Simulation summary

| formula | symmetry | case | method | remark | result |
|---|---|---|---|---|---|
| GePbCSn | P3m1 | - | r2SCAN | - | average Fermi velocity 3.880 10⁵ m/s |
| ordered InAs0.5Sb0.5 | Pmm2 | - | LDA+SOC | doubtful | average Fermi velocity 10.11 10⁵ m/s |
| PtCoO2 | R-3m | -4.5% [11-20] uniaxial strain, lateral dimensions fixed | PBEsol | doubtful: two programs disagree under PBEsol | average Fermi velocity 5.542 10⁵ m/s |
| Mg2CoAg | P4/mmm | - | PBE | - | average Fermi velocity 4.346 10⁵ m/s |
| TiS (titanium monosulfide) | P-6m2 | - | PBEsol | - | average Fermi velocity 2.505 10⁵ m/s; total energy with respect to the R-3m structure -151.3 meV per atom |
| Cu3Ni | I4/mmm | +2% [100] uniaxial strain, lateral dimensions fixed | r2SCAN | - | average Fermi velocity 5.840 10⁵ m/s; energy relative to the unstrained structure 2.733 meV per atom; uniaxial tensile stress (negative in compression) 4.291 GPa |
| Ag3Sb | Pmm2 | under biaxial strain of +2% in the (100) plane | PW91 | doubtful | average Fermi velocity 8.180 10⁵ m/s |
| InAuSb2 | P3m1 | at the lattice parameters of InGaSb2 | SCAN | doubtful | average Fermi velocity 4.692 10⁵ m/s |
| Ag2CoAl | P3m1 | under 2.5 GPa pressure | PBEsol | doubtful | average Fermi velocity 3.835 10⁵ m/s |
| ordered Ta0.5Nb0.5As0.5P0.5 | Imm2 | under biaxial strain of -1.5% in the (001) plane | PBEsol | - | average Fermi velocity 3.411 10⁵ m/s |
| L12 PtNi3 | Pm-3m | - | r2SCAN | doubtful | average Fermi velocity 2.647 10⁵ m/s |
| Heusler Co2FeIn | Fm-3m | - | PBE | - | average Fermi velocity 5.255 10⁵ m/s; Voigt–Reuss–Hill shear modulus 64.06 GPa; E_Hill 169.6 GPa; single-crystal elastic constant C11 210.4 GPa; single-crystal elastic constant C12 134.9 GPa; single-crystal elastic constant C44 91.31 GPa |
| ThZn2 | P6/mmm | +1.2% shear strain between [1-100] and [11-20] | LAK | doubtful | average Fermi velocity 3.523 10⁵ m/s |
| sphalerite-type copper(I) fluoride | - | - | PBEsol | - | average Fermi velocity 1.126 10⁵ m/s |
| ZrN | P63/mmc | - | PBEsol | doubtful | average Fermi velocity 4.719 10⁵ m/s |
| 4H-Ag | P63/mmc | started as P63/mmc | PBE | doubtful | average Fermi velocity 13.90 10⁵ m/s |